Q: What does collision-limit rate theory on PW6B95-D3(BJ)//ωB97X-D3(BJ) give for the gas-phase conversion of In(CH$_{3}$O)Cl$_{2}$ to In(CH$_{3}$O)$_{2}$Cl via protonolysis by CH$_{3}$OH with release of HCl (remark: the same calculation in ωB97M-V missed its lab check on rates; no saddle was found, and the real rate may be far lower)?
A: The log10 of an upper limit on the rate constant (cm³ molecule⁻¹ s⁻¹) at 100 °C in the high-pressure limit is -22.5, the log10 of an upper limit on the rate constant (cm³ molecule⁻¹ s⁻¹) at 200 °C in the high-pressure limit is -19.9, the log10 of an upper limit on the rate constant (cm³ molecule⁻¹ s⁻¹) at 300 °C in the high-pressure limit is -18.2 and the log10 of an upper limit on the rate constant (cm³ molecule⁻¹ s⁻¹) at 400 °C in the high-pressure limit is -17.0.

Q: What does collision-limit rate theory on CCSD(T)//ωB97X-D3(BJ) give for the gas-phase protolysis Rh(CH3O)Cl2 + CH3OH → Rh(CH3O)2Cl + HCl (remark: the same calculation in ωB97M-V missed its lab check on rates; no saddle was found, and the real rate may be far lower)?
A: The log10 of an upper limit on the rate constant (cm³ molecule⁻¹ s⁻¹) at 100 °C in the high-pressure limit is -13.9, the log10 of an upper limit on the rate constant (cm³ molecule⁻¹ s⁻¹) at 200 °C in the high-pressure limit is -13.2, the log10 of an upper limit on the rate constant (cm³ molecule⁻¹ s⁻¹) at 300 °C in the high-pressure limit is -12.7 and the log10 of an upper limit on the rate constant (cm³ molecule⁻¹ s⁻¹) at 400 °C in the high-pressure limit is -12.3.

Q: What does collision-limit rate theory on ωB97M-V//ωB97X-D3(BJ) give for the gas-phase protolysis MoO(NH2)Cl3 + NH3 → MoO(NH2)2Cl2 + HCl (remark: this method missed its lab check on rates; no saddle was found, and the real rate may be far lower; a second search found a slower path, over a saddle)?
A: The log10 of an upper limit on the rate constant (cm³ molecule⁻¹ s⁻¹) at 100 °C in the high-pressure limit is -12.2, the log10 of an upper limit on the rate constant (cm³ molecule⁻¹ s⁻¹) at 200 °C in the high-pressure limit is -11.7, the log10 of an upper limit on the rate constant (cm³ molecule⁻¹ s⁻¹) at 300 °C in the high-pressure limit is -11.4 and the log10 of an upper limit on the rate constant (cm³ molecule⁻¹ s⁻¹) at 400 °C in the high-pressure limit is -11.1.

Q: What does collision-limit rate theory on PBE0-D3(BJ)//ωB97X-D3(BJ) give for the reaction YCl$_{3}$(g) + SiH$_{2}$Cl$_{2}$(g) → Y(SiHCl$_{2}$)Cl$_{2}$(g) + HCl(g) (remark: not checked against measurements; no saddle was found, and the real rate may be far lower; a species has a lower isomer; an atom bridges the metal and another atom in the product)?
A: The log10 of an upper limit on the rate constant (cm³ molecule⁻¹ s⁻¹) at 100 °C in the high-pressure limit is -30.4, the log10 of an upper limit on the rate constant (cm³ molecule⁻¹ s⁻¹) at 200 °C in the high-pressure limit is -26.0, the log10 of an upper limit on the rate constant (cm³ molecule⁻¹ s⁻¹) at 300 °C in the high-pressure limit is -23.1 and the log10 of an upper limit on the rate constant (cm³ molecule⁻¹ s⁻¹) at 400 °C in the high-pressure limit is -21.1.

Task: estimate the collision-limit rate theory on PW6B95-D3(BJ)//ωB97X-D3(BJ) result for the gas-phase protolysis Co(acac)2 + H2O2 → Co(acac)(OOH) + Hacac (Hacac: acetylacetone (enol), acac: acetylacetonate) (remark: the same calculation in ωB97M-V missed its lab check on rates; no saddle was found, and the real rate may be far lower).
Answer: log10 of an upper limit on the rate constant (cm³ molecule⁻¹ s⁻¹) at 100 °C in the high-pressure limit -21.5, log10 of an upper limit on the rate constant (cm³ molecule⁻¹ s⁻¹) at 200 °C in the high-pressure limit -18.5, log10 of an upper limit on the rate constant (cm³ molecule⁻¹ s⁻¹) at 300 °C in the high-pressure limit -16.5 and log10 of an upper limit on the rate constant (cm³ molecule⁻¹ s⁻¹) at 400 °C in the high-pressure limit -15.1

Task: estimate the collision theory for hard spheres 5 Å across result for the gas-phase abstraction Ru(EtCp)(dmpd) + F → Ru(cyclo[C(CH2CH2)CHCHCHCH])(dmpd) + HF (dmpd: 2,4-dimethylpentadienyl) (remark: not checked against measurements; no saddle was found, and the real rate may be far lower; the pair may be trapped as a complex).
Answer: log10 of an upper limit on the rate constant (cm³ molecule⁻¹ s⁻¹) at 100 °C in the high-pressure limit -9.3, log10 of an upper limit on the rate constant (cm³ molecule⁻¹ s⁻¹) at 200 °C in the high-pressure limit -9.2, log10 of an upper limit on the rate constant (cm³ molecule⁻¹ s⁻¹) at 300 °C in the high-pressure limit -9.2 and log10 of an upper limit on the rate constant (cm³ molecule⁻¹ s⁻¹) at 400 °C in the high-pressure limit -9.2

Task: estimate the collision-limit rate theory on CCSD(T)//ωB97X-D3(BJ) result for the gas-phase ligand exchange TiH2CpCl + SiH4 → TiH3Cp + SiH3Cl (remark: not checked against measurements; no saddle was found, and the real rate may be far lower; one step's saddle wasn't found in DFT).
Answer: log10 of an upper limit on the rate constant (cm³ molecule⁻¹ s⁻¹) at 100 °C in the high-pressure limit -27.7, log10 of an upper limit on the rate constant (cm³ molecule⁻¹ s⁻¹) at 200 °C in the high-pressure limit -23.5, log10 of an upper limit on the rate constant (cm³ molecule⁻¹ s⁻¹) at 300 °C in the high-pressure limit -20.8 and log10 of an upper limit on the rate constant (cm³ molecule⁻¹ s⁻¹) at 400 °C in the high-pressure limit -18.8

Task: estimate the collision-limit rate theory on PW6B95-D3(BJ)//ωB97X-D3(BJ) result for the gas-phase conversion of In(OH)$_{2}$Cl to In(OH)$_{3}$ via protonolysis by H$_{2}$O with release of HCl (remark: the same calculation in ωB97M-V missed its lab check on rates; no saddle was found, and the real rate may be far lower).
Answer: log10 of an upper limit on the rate constant (cm³ molecule⁻¹ s⁻¹) at 100 °C in the high-pressure limit -21.9, log10 of an upper limit on the rate constant (cm³ molecule⁻¹ s⁻¹) at 200 °C in the high-pressure limit -19.3, log10 of an upper limit on the rate constant (cm³ molecule⁻¹ s⁻¹) at 300 °C in the high-pressure limit -17.5 and log10 of an upper limit on the rate constant (cm³ molecule⁻¹ s⁻¹) at 400 °C in the high-pressure limit -16.3

Task: estimate the collision-limit rate theory on PBE0-D3(BJ)//ωB97X-D3(BJ) result for the gas-phase ligand exchange TaHF4 + BH3 → TaH2F3 + BH2F (remark: not checked against measurements; no saddle was found, and the real rate may be far lower; the pair may be trapped as a complex).
Answer: log10 of an upper limit on the rate constant (cm³ molecule⁻¹ s⁻¹) at 100 °C in the high-pressure limit -13.3, log10 of an upper limit on the rate constant (cm³ molecule⁻¹ s⁻¹) at 200 °C in the high-pressure limit -12.3, log10 of an upper limit on the rate constant (cm³ molecule⁻¹ s⁻¹) at 300 °C in the high-pressure limit -11.6 and log10 of an upper limit on the rate constant (cm³ molecule⁻¹ s⁻¹) at 400 °C in the high-pressure limit -11.2

Q: What does collision theory for hard spheres 5 Å across give for the metathesis reaction Ta(CH$_{3}$)$_{2}$Cl$_{3}$ + Al(CH$_{3}$)$_{3}$ → Ta(CH$_{3}$)$_{3}$Cl$_{2}$ + Al(CH$_{3}$)$_{2}$Cl in the gas phase (remark: not checked against measurements; no saddle was found, and the real rate may be far lower)?
A: The log10 of an upper limit on the rate constant (cm³ molecule⁻¹ s⁻¹) at 100 °C in the high-pressure limit is -9.5, the log10 of an upper limit on the rate constant (cm³ molecule⁻¹ s⁻¹) at 200 °C in the high-pressure limit is -9.5, the log10 of an upper limit on the rate constant (cm³ molecule⁻¹ s⁻¹) at 300 °C in the high-pressure limit is -9.5 and the log10 of an upper limit on the rate constant (cm³ molecule⁻¹ s⁻¹) at 400 °C in the high-pressure limit is -9.4.

Q: What does collision-limit rate theory on CCSD(T)//ωB97X-D3(BJ) give for the gas-phase conversion of YCl$_{3}$ to Y(NH$_{2}$NH)Cl$_{2}$ via protonolysis by N$_{2}$H$_{4}$ with release of HCl (remark: the same calculation in ωB97M-V missed its lab check on rates; no saddle was found, and the real rate may be far lower; the pair may be trapped as a complex)?
A: The log10 of an upper limit on the rate constant (cm³ molecule⁻¹ s⁻¹) at 100 °C in the high-pressure limit is -15.5, the log10 of an upper limit on the rate constant (cm³ molecule⁻¹ s⁻¹) at 200 °C in the high-pressure limit is -14.2, the log10 of an upper limit on the rate constant (cm³ molecule⁻¹ s⁻¹) at 300 °C in the high-pressure limit is -13.4 and the log10 of an upper limit on the rate constant (cm³ molecule⁻¹ s⁻¹) at 400 °C in the high-pressure limit is -12.8.

Task: estimate the collision-limit rate theory on PBE0-D3(BJ)//ωB97X-D3(BJ) result for the protonolysis reaction ScBr$_{3}$ + HN(CH$_{3}$)$_{2}$ → Sc(N(CH$_{3}$)$_{2}$)Br$_{2}$ + HBr in the gas phase (remark: the same calculation in ωB97M-V missed its lab check on rates; no saddle was found, and the real rate may be far lower; the pair may be trapped as a complex).
Answer: log10 of an upper limit on the rate constant (cm³ molecule⁻¹ s⁻¹) at 100 °C in the high-pressure limit -21.1, log10 of an upper limit on the rate constant (cm³ molecule⁻¹ s⁻¹) at 200 °C in the high-pressure limit -18.7, log10 of an upper limit on the rate constant (cm³ molecule⁻¹ s⁻¹) at 300 °C in the high-pressure limit -17.2 and log10 of an upper limit on the rate constant (cm³ molecule⁻¹ s⁻¹) at 400 °C in the high-pressure limit -16.1